Task: estimate the DFT (LDA) result for KBBF (KBe<sub>2</sub>BO<sub>3</sub>F<sub>2</sub>) (-2.25% (0001) biaxial strain).
Answer: conduction-band effective mass 0.59 m_0

Task: estimate the WC result for InGa<sub>2</sub>AlO<sub>6</sub> (indium gallium aluminum oxide) (space group R3) (-1.5% (0001) biaxial strain).
Answer: conduction-band effective mass 0.24 m_0

Task: estimate the DFT-r2SCAN result for Mg<sub>2</sub>SbCl (space group P3m1).
Answer: conduction-band effective mass 0.28 m_0

Q: What does DFT-PBEsol give for SrAl<sub>2</sub>ZrO<sub>6</sub> (strontium aluminum zirconium oxide) (space group I-42m) (5 GPa)?
A: The conduction-band effective mass is 1.20 m_0.

Q: What does GFN1-xTB (tight binding) give for HfZrTi<sub>2</sub>S<sub>8</sub> (hafnium zirconium titanium sulfide) (space group Cmm2) (+2% biaxial strain in (001), no Poisson relaxation)?
A: The conduction-band effective mass is 3.08 m_0.

Task: estimate the DFT-PBEsol result for LiBiTe<sub>2</sub> (lithium bismuth telluride) (space group R-3m).
Answer: conduction-band effective mass 0.15 m_0

Q: What does PW91 give for MgSc6HfO12 (space group C2) (-1.5% biaxial strain in the (001) plane, other dimensions held)?
A: The conduction-band effective mass is 0.70 m_0.

Task: estimate the rev-vdW-DF2 result for ZnGeO<sub>2</sub> (space group P4mm) (1 GPa).
Answer: conduction-band effective mass 0.89 m_0

Task: estimate the DFT-PBE result for Ge3N4 (space group I-43d) (+0.75% biaxial strain in the (111) plane).
Answer: conduction-band effective mass 0.21 m_0

Task: estimate the DFT-PBEsol result for In<sub>3</sub>AlGa<sub>2</sub>P<sub>6</sub> (indium aluminum gallium phosphide) (space group P31m) (+1% (0001) biaxial strain).
Answer: conduction-band effective mass 0.14 m_0

Q: What does DFT-PBEsol give for ilmenite-type ZnTiO<sub>3</sub> (remark: doubtful)?
A: The conduction-band effective mass is 3.09 m_0.

Q: What does DFT-r2SCAN give for ZnO (zinc oxide) (space group F-43m) (+3% (111) biaxial strain)?
A: The conduction-band effective mass is 0.17 m_0.
In experiments on unstrained ZnO (phase not stated), the electron mass is 0.24 m_e (single crystal, bare mass, magnetic field perpendicular to c, cyclotron resonance).

Task: estimate the DFT-PBE result for HgZnSiSe<sub>4</sub> (space group I-4).
Answer: conduction-band effective mass 0.15 m_0

Task: estimate the DFT (LDA) result for SrZrO<sub>3</sub> (strontium zirconium oxide) (space group Pnma) (uniaxially strained by -1% along [010]).
Answer: conduction-band effective mass 0.65 m_0

Q: What does DFT-r2SCAN give for LaBi<sub>2</sub>FeO<sub>6</sub> (lanthanum bismuth iron oxide) (space group R3) (remark: doubtful)?
A: The conduction-band effective mass is 4.13 m_0.

Task: estimate the PBE+D3(BJ) result for HgZnSiSe2S2 (space group P-4) (+3% biaxial strain in the (110) plane, other dimensions held).
Answer: conduction-band effective mass 0.19 m_0